TiFeAs (space group P4/nmm, No. 129) by r²SCAN => volume-normalised absorption cross-section of a small spherical particle in water over 400–700 nm 17 μm²/μm³, volume-normalised absorption cross-section of a small spherical particle in water over 700–1350 nm 3.8 μm²/μm³
Sc5MgZn3 (space group P63/mcm) by r²SCAN => volume-normalised absorption cross-section of a small spherical particle in water over 400–700 nm 20 μm²/μm³, volume-normalised absorption cross-section of a small spherical particle in water over 700–1350 nm 7.9 μm²/μm³
ScCuB (space group Cmcm, No. 63) by r²SCAN => volume-normalised absorption cross-section of a small spherical particle in water over 400–700 nm 13 μm²/μm³, volume-normalised absorption cross-section of a small spherical particle in water over 700–1350 nm 6.4 μm²/μm³
Zn3In5 (space group Cmmm, No. 65) by r²SCAN => volume-normalised absorption cross-section of a small spherical particle in water over 400–700 nm 3.0 μm²/μm³, volume-normalised absorption cross-section of a small spherical particle in water over 700–1350 nm 0.86 μm²/μm³
beta-Rh2As by r²SCAN => volume-normalised absorption cross-section of a small spherical particle in water over 400–700 nm 12 μm²/μm³, volume-normalised absorption cross-section of a small spherical particle in water over 700–1350 nm 4.7 μm²/μm³
Hf3Ni (space group Cmcm, No. 63) by r²SCAN => volume-normalised absorption cross-section of a small spherical particle in water over 400–700 nm 14 μm²/μm³, volume-normalised absorption cross-section of a small spherical particle in water over 700–1350 nm 4.3 μm²/μm³
YMg4Ag2 (space group P42/mnm, No. 136) by r²SCAN => volume-normalised absorption cross-section of a small spherical particle in water over 400–700 nm 20 μm²/μm³, volume-normalised absorption cross-section of a small spherical particle in water over 700–1350 nm 3.8 μm²/μm³
ZrMnNi (space group Imma, No. 74) by r²SCAN => volume-normalised absorption cross-section of a small spherical particle in water over 400–700 nm 14 μm²/μm³, volume-normalised absorption cross-section of a small spherical particle in water over 700–1350 nm 4.0 μm²/μm³
Cu2PSe3 (space group Imm2) by r²SCAN => volume-normalised absorption cross-section of a small spherical particle in water over 400–700 nm 11 μm²/μm³, volume-normalised absorption cross-section of a small spherical particle in water over 700–1350 nm 4.8 μm²/μm³
Ca2IrInN (space group P4/mmm, No. 123) by r²SCAN => volume-normalised absorption cross-section of a small spherical particle in water over 400–700 nm 25 μm²/μm³, volume-normalised absorption cross-section of a small spherical particle in water over 700–1350 nm 7.0 μm²/μm³
LaPdBeN (space group P4/nmm, No. 129) by r²SCAN => volume-normalised absorption cross-section of a small spherical particle in water over 400–700 nm 18 μm²/μm³, volume-normalised absorption cross-section of a small spherical particle in water over 700–1350 nm 13 μm²/μm³
Ti4GeAsN2 (space group P-6m2) by r²SCAN => volume-normalised absorption cross-section of a small spherical particle in water over 400–700 nm 15 μm²/μm³, volume-normalised absorption cross-section of a small spherical particle in water over 700–1350 nm 5.3 μm²/μm³